First-principles data

When La2Rh3AuGa4 (P-4m2) is calculated with DFT-r2SCAN, the calculated Eg is 0.00 eV.
When BaMg2S3 (Immm) is calculated with DFT-HSE06, the calculated Eg is 2.94 eV.
We ran DFT-HSE06 on K4Ba2SnP4 (Cc) and found that its calculated Eg is 1.49 eV.
We ran DFT-r2SCAN on EuTiO3 (Pm-3m) and found that its calculated Eg is 0.00 eV.
We ran DFT-HSE06 on Na3Pa3UN8 (R-3m) and found that its calculated Eg is 3.25 eV.
We ran DFT-HSE06 on TlIn5Br6 (C2/m) and found that its calculated Eg is 1.72 eV.
When CaPdSi (P2_1/c) is calculated with DFT-HSE06, the calculated Eg is 0.00 eV.
When ZrVI6 (P-31m) is calculated with DFT-HSE06, the calculated Eg is 2.18 eV.
When La4Pt2I3 (P-3m1) is calculated with r²SCAN+rVV10, the calculated Eg is 0.00 eV.
We ran r²SCAN+rVV10 on Sr2Au4GeSb3 (P-4m2) and found that its calculated Eg is 0.00 eV.
We ran DFT-HSE06 on Rb2NaAl2(PO4)3 (P21/c) and found that its calculated Eg is 6.65 eV.
We ran DFT-HSE06 on C14H12BrNO (P-1) and found that its calculated Eg is 2.79 eV.
When K2PbSnCl6 (R3) is calculated with DFT-HSE06, the calculated Eg is 3.78 eV.
We ran DFT-r2SCAN on Na5TbW4O16 (I4_1/a) (remark: 4f levels left out) and found that its calculated Eg is 5.09 eV.
When K3CuPd2F9 (C2/m) is calculated with r²SCAN+U, the calculated Eg is 1.37 eV.
We ran DFT-HSE06 on AuRu(SO4)2 (P-1) and found that its calculated Eg is 2.37 eV.
We ran DFT-HSE06 on C6H18CaN2O7 (C2/c) and found that its calculated Eg is 6.50 eV.
We ran DFT-r2SCAN on LuNiSi3 (Cmmm) and found that its calculated Eg is 0.00 eV.
When Y2CTe (R-3m) is calculated with DFT-HSE06, the calculated Eg is 0.00 eV.
We ran DFT-r2SCAN on Zr2NbRu5Si2 (P4/mbm) and found that its calculated Eg is 0.00 eV.
We ran DFT-HSE06 on MgCdGe2O6 (C2/c) and found that its calculated Eg is 3.73 eV.
We ran DFT-r2SCAN on MgGaBO4 (Cmcm) and found that its calculated Eg is 3.67 eV.
When Na2SrThTe4 (P2/m) is calculated with DFT-HSE06, the calculated Eg is 1.88 eV.
We ran DFT-r2SCAN on Y2Zr (I4/mmm) and found that its calculated Eg is 0.00 eV.